With r²SCAN on HSE06 geometries, we obtain for a boron-for-silicon substitution paired with copper in an interstitial position in alpha-quartz silicon dioxide (P3_221) (charge -1, spin 1/2, about C2 symmetry, nucleus: O with 1 B at 1.51 Å, 1 Si at 1.61 Å and 1 Cu at 2.07 Å, 2.07 Å from the atom with the most spin, mean of 2 alike) (remark: this charge is never the stable one) a nuclear quadrupole coupling constant of ¹⁷O of -5.43 MHz and an atomic spin population (Voronoi partitioning) of 0.016 electrons.